First-principles data

formula	space group	functional	remark	E − E(P-4m2) [meV per atom]
CsMg2Cd2As3	No. 47	rSCAN	doubtful: it includes the strain energy of another functional's geometry	-0.90